First-principles data

At the PBEsol level, a freestanding sheet of ordered GaSe0.75S0.25 (remark: doubtful) shows an IP of 6.0 eV.

At the HSEsol level, a freestanding sheet of molybdenum diselenide shows an IP of 5.8 eV.

According to PBEsol, a sheet of WMo2S4TeSe (-3% biaxial strain in its plane) (remark: doubtful) has an IP of 4.9 eV.

According to r2SCAN, a freestanding sheet of Hf2ZrTiN4Br4 (+2.25% in-plane biaxial strain) (remark: doubtful) has an IP of 6.8 eV.